Computed values

With DFT (LDA), we obtain for Si2CGe (No. 186) an enthalpy of formation of 0.36 eV/atom.
Calculations on Zr3SiC (No. 221) with DFT-r2SCAN yield an enthalpy of formation of -0.53 eV/atom.
With optB86b-vdW, we obtain for Pd8SnGe (No. 12) (remark: doubtful: it includes the strain energy of another functional's geometry) an enthalpy of formation of -0.25 eV/atom.
With r2SCAN+D3(BJ), we obtain for Na2LiWO3F3 (No. 146) an enthalpy of formation of -2.76 eV/atom.
Calculations on TiMo3N4 (No. 164) with DFT-r2SCAN yield an enthalpy of formation of -0.81 eV/atom.
With DFT-HSE06, we obtain for Ta2Ga (I4/mmm) (remark: doubtful: it includes the strain energy of another functional's geometry) an enthalpy of formation of -0.18 eV/atom.
With TM, we obtain for Cd3GeN (Pm-3m) an enthalpy of formation of 0.49 eV/atom.
Calculations on Zr5Te (C2/m) with DFT-r2SCAN yield an enthalpy of formation of -0.27 eV/atom.
Calculations on Y2MnCo2 (No. 71) with DFT-PBEsol yield an enthalpy of formation of -0.11 eV/atom.
With DFT (LDA), we obtain for Ba2Pt3 (No. 166) an enthalpy of formation of -0.64 eV/atom.
Calculations on Au2ZnIn2Se4S (No. 8) with DFT-r2SCAN (remark: doubtful: this method may have relaxed the cell to another structure than the given one) yield an enthalpy of formation of -0.48 eV/atom.
With vdW-DF-cx, we obtain for cubic CaZrF6 (Fm-3m) an enthalpy of formation of -3.93 eV/atom.
With DFT (LDA), we obtain for Al3GaSe6 (No. 8) an enthalpy of formation of -0.75 eV/atom.
Calculations on ScO2 (No. 12) with optB86b-vdW (remark: doubtful: it includes the strain energy of another functional's geometry) yield an enthalpy of formation of -3.15 eV/atom.
Calculations on Mg2Zn5S7 (No. 160) with DFT-PBEsol yield an enthalpy of formation of -0.99 eV/atom.
Calculations on ScAuSe2 (No. 164) with vdW-DF3-opt2 yield an enthalpy of formation of -0.93 eV/atom.
With DFT-HSE06, we obtain for Mg4Sc4CoNi (No. 65) an enthalpy of formation of -0.28 eV/atom.
With DFT-HSE06, we obtain for TiTa2WN4 (No. 156) an enthalpy of formation of -1.12 eV/atom.
Calculations on HfTiCN (No. 10) with PET-OMat-S (machine-learned potential) yield an enthalpy of formation of -1.39 eV/atom.
Calculations on Ti6AgGe (No. 187) with LDA+SOC (remark: doubtful: it includes the strain energy of another functional's geometry) yield an enthalpy of formation of -0.22 eV/atom.
With DFT-PBEsol, we obtain for chalcopyrite MgSnAs2 (I-42d) an enthalpy of formation of -0.27 eV/atom.
Calculations on Cs4KCuO2S (No. 123) with DFT-PBEsol yield an enthalpy of formation of -1.05 eV/atom.
Calculations on Rb4BiAsSb4 (No. 42) with DFT-HSE06 yield an enthalpy of formation of -0.37 eV/atom.
Calculations on HfNbO4 (No. 109) with DFT-HSE06 yield an enthalpy of formation of -3.00 eV/atom.